Formula, Space group, Case, Theory, Remark, Result
CsFSrTe, P4/nmm, -, SevenNet-0 (machine-learned potential), -, formation enthalpy -2.05 eV/atom
AsGa₃Pt₄Sr₂, C222, "nickel-on-platinum substitution (Ni_Pt) (site 1 of 3), 1 in 12", PBEsol+DMFT, -, maximum dynamically screened moment of a d shell in the paramagnetic state 0.122 Bohr magnetons; largest equal-time local magnetic moment of any d shell 0.968 Bohr magnetons
AsGe₂La₆Te₃, P1̄, "neutral tellurium vacancy (V_Te) (site 2 of 2), 36-atom cell, from the pure elements", PBEsol, -, defect formation energy 4.01 eV
Nb₂O₅, P1̄, "gallium-on-niobium substitution (Ga_Nb), 1 in 8", PBEsol, doubtful: it relaxed to a cell whose proportions differ from the given one's by over 8%, total spin moment per cell 1.919 Bohr magnetons; largest atomic spin magnetic moment 0.842 Bohr magnetons
NiSi₂Y₆, P6̄2m, -, MACE-MPA-0 (machine-learned potential), -, B_0 61 GPa
F₂HNa₃, P3̄m1, -, PBEsol, -, average volume per atom 12.8 Å^3/atom
Cl₈CrLi₅, Cmmm, "neutral chromium on the lithium site (Cr_Li) (site 2 of 2), 28-atom cell", PBEsol, doubtful, calculated max. energy gap near E_F 1.016 eV
GeS₂, Fdd2, "selenium-on-germanium substitution (Se_Ge) (site 1 of 2), 1 in 12", HSE06, -, unit-cell edge length a 11.43 Å; cell parameter along the b axis 22.84 Å; unit-cell parameter c 7.779 Å; average nearest-neighbor distance at the 4-coordinate dopant site 2.377 Å; relative variation of the volume per atom -2.361 %